Calculated properties

| Crystal | Symmetry | Case | Method | Remark | Electron effective mass m* [m_e] |
|---|---|---|---|---|---|
| C4H5BrN2O | P-1 | at 2 GPa | HSE12+SOC | doubtful | 2.39 |